Computed values

Within DFT-LDA, trigonal InVTiC [P-3m1] is found to have a density of states within about 0.2 eV of the Fermi energy of 0.586 states/eV per atom.
delafossite CoPtO₂ ((0001) biaxial strain, ε = +2.4%) was studied in r2SCAN meta-GGA, where its strain energy equals 16.82 meV atom⁻¹ and its half-trace of the in-plane stress tensor (compression negative) equals 10.44 GPa.
RuIr [P-6m2] was studied in OFR2, where its ab-plane ρ × λ equals 5.063 10⁻¹⁶ Ω m² and its ρλ along the c-axis equals 4.793 10⁻¹⁶ Ω m².
Within GFN1-xTB (tight binding), orthorhombic Sn₂GeSi [Pmm2] (uniaxial [010] strain of -0.75%) is found to have a strain energy of 0.272 meV atom⁻¹ and a uniaxial tensile stress (negative in compression) of -0.467 GPa.